First-principles data

Crystal, Functional, Remark, Result
glassy Al0.48Zr0.35La0.17O0.86N0.55, r2SCAN+rVV10, a learned potential made the glass, mass density ρm 4.708 g cm⁻³; E 136 GPa; average cation coordination 5.22; avg. bond length 2.119 Å; formation energy -2.65 eV atom⁻¹
glassy Al0.39Ca0.37Si0.24O1.1N0.22, r2SCAN+rVV10, a learned potential made the glass, mass density ρm 2.938 g cm⁻³; E 103 GPa; average cation coordination 4.83; avg. bond length 2.054 Å; formation energy -2.90 eV atom⁻¹
"glassy SiO2–MgO–Y2O3 (56.5 mol% SiO2, 30.5 mol% MgO, 13 mol% Y2O3)", r2SCAN+rVV10, a learned potential made the glass, mass density ρm 3.391 g cm⁻³; E 101 GPa; average cation coordination 4.83; avg. bond length 1.951 Å; formation energy -3.20 eV atom⁻¹
amorphous Si73Al27 oxynitride with 72% N, r2SCAN, a learned potential made the glass, low-frequency dielectric constant 8.64
amorphous Ga17Sb15Te62Se6, r2SCAN with HSE06's shift, a learned potential made the glass, n at 1550 nm 4.364
amorphous Al50Hf37Ta13 oxide, r2SCAN, a learned potential made the glass, low-frequency dielectric constant 13.4
"glassy SiO2–B2O3–Y2O3 (54 mol% SiO2, 24.8 mol% B2O3, 21.2 mol% Y2O3)", r2SCAN with HSE06's shift, a learned potential made the glass, calculated Tauc-plot optical bandgap 6.54 eV; n at 633 nm 1.665
"glassy Ta2O5–SiO2–SrO (36.1 mol% Ta2O5, 34 mol% SiO2, 29.9 mol% SrO)", r2SCAN with HSE06's shift, a learned potential made the glass, calculated Tauc-plot optical bandgap 4.99 eV; n at 633 nm 1.881
amorphous La58Hf42 oxide, r2SCAN+rVV10, a learned potential made the glass, mass density ρm 7.415 g cm⁻³; E 96.2 GPa; average cation coordination 6.51; avg. bond length 2.339 Å; formation energy -3.74 eV atom⁻¹
"glassy Bi2O3–ZrO2–TiO2 (36.1 mol% Bi2O3, 51.7 mol% ZrO2, 12.2 mol% TiO2)", r2SCAN with HSE06's shift, a learned potential made the glass, calculated Tauc-plot optical bandgap 3.45 eV; n at 633 nm 2.343
"glassy SiO2–B2O3–Na2O (66.7 mol% SiO2, 16.7 mol% B2O3, 16.7 mol% Na2O)", r2SCAN, a learned potential made the glass, low-frequency dielectric constant 4.86
glassy Hf0.75Si0.25O1.56N0.3, r2SCAN with HSE06's shift, a learned potential made the glass, calculated Tauc-plot optical bandgap 4.28 eV; n at 633 nm 2.051
"glassy Al2O3–SiO2 (65.3 mol% Al2O3, 34.7 mol% SiO2)", r2SCAN with HSE06's shift, a learned potential made the glass, calculated Tauc-plot optical bandgap 5.92 eV; n at 633 nm 1.644
amorphous Ta54Nb21Zr15Hf10 oxide, r2SCAN with HSE06's shift, a learned potential made the glass, calculated Tauc-plot optical bandgap 4.51 eV; n at 633 nm 2.128
"glassy SiO2–TiO2–Al2O3–TeO2 (25.6 mol% SiO2, 13.3 mol% TiO2, 2.6 mol% Al2O3, 58.5 mol% TeO2)", r2SCAN+rVV10, a learned potential made the glass, mass density ρm 4.465 g cm⁻³; E 54.0 GPa; average cation coordination 4.18; avg. bond length 1.858 Å; formation energy -1.93 eV atom⁻¹
"glassy ZnO–SnO2–In2O3–Ga2O3 (37.2 mol% ZnO, 34.6 mol% SnO2, 15.4 mol% In2O3, 12.8 mol% Ga2O3)", r2SCAN, a learned potential made the glass, low-frequency dielectric constant 14.7
amorphous Si55Ba45 oxide, r2SCAN, a learned potential made the glass, low-frequency dielectric constant 9.51
glassy Si70C17B13 (2.531 g/cm3), r2SCAN+rVV10, a learned potential made the glass, E 159 GPa; avg. bond length 2.133 Å; formation energy 0.291 eV atom⁻¹; p -0.92 GPa
amorphous Sn48Ge20In16Zn16 oxide, r2SCAN, a learned potential made the glass, low-frequency dielectric constant 13.2
amorphous Si80B15Al5 oxide, r2SCAN+rVV10, a learned potential made the glass, mass density ρm 2.170 g cm⁻³; E 59.8 GPa; average cation coordination 3.85; avg. bond length 1.596 Å; formation energy -2.92 eV atom⁻¹
glassy Ge34As8Te58 (at.%), r2SCAN with HSE06's shift, a learned potential made the glass, n at 1550 nm 4.414
amorphous Hf51Zr28Al11Si10 oxide, r2SCAN+rVV10, a learned potential made the glass, mass density ρm 7.018 g cm⁻³; E 135 GPa; average cation coordination 5.95; avg. bond length 2.052 Å; formation energy -3.56 eV atom⁻¹
"glassy SiO2–BaO–MgO (59 mol% SiO2, 28 mol% BaO, 13 mol% MgO)", r2SCAN, a learned potential made the glass, low-frequency dielectric constant 8.36
glassy Ge5As13Te82 (at.%), r2SCAN with HSE06's shift, a learned potential made the glass, n at 1550 nm 4.956
"glassy HfO2–Nb2O5–Ta2O5 (91.9 mol% HfO2, 4.3 mol% Nb2O5, 3.8 mol% Ta2O5)", r2SCAN with HSE06's shift, a learned potential made the glass, calculated Tauc-plot optical bandgap 4.58 eV; n at 633 nm 2.120
amorphous Y68Ti18La14 oxide, r2SCAN+rVV10, a learned potential made the glass, mass density ρm 5.136 g cm⁻³; E 105 GPa; average cation coordination 6.16; avg. bond length 2.266 Å; formation energy -3.74 eV atom⁻¹
glassy P11Se89 (at.%), r2SCAN+rVV10, a learned potential made the glass, mass density ρm 4.030 g cm⁻³; E 12.7 GPa; average atomic coordination 2.12; avg. bond length 2.333 Å; formation energy 0.0679 eV atom⁻¹
amorphous H30B29N21Si20 at 1.978 g/cm³, r2SCAN+rVV10, a learned potential made the glass, E 98.0 GPa; avg. bond length 1.768 Å; formation energy -0.308 eV atom⁻¹; p 1.2 GPa
"glassy Si38B13C43O6 (at.%, 2.226 g/cm3)", r2SCAN with HSE06's shift, a learned potential made the glass; this method failed a lab check: refractive index, n at 633 nm 2.568
glassy Sn14Se74S12 (at.%), r2SCAN+rVV10, a learned potential made the glass, mass density ρm 4.254 g cm⁻³; E 13.5 GPa; average atomic coordination 2.28; avg. bond length 2.435 Å; formation energy -0.0598 eV atom⁻¹
non-crystalline Fe45Co18Nb11B26 (at.%), r2SCAN, a learned potential made the glass, mass density ρm 7.615 g cm⁻³; average atomic coordination 11.9; avg. bond length 2.468 Å; formation energy -0.0387 eV atom⁻¹
"glassy SiO2–Ga2O3–SnO2–In2O3 (39.7 mol% SiO2, 19.2 mol% Ga2O3, 27.8 mol% SnO2, 13.2 mol% In2O3)", r2SCAN+rVV10, a learned potential made the glass, mass density ρm 4.906 g cm⁻³; E 89.9 GPa; average cation coordination 4.79; avg. bond length 1.921 Å; formation energy -2.18 eV atom⁻¹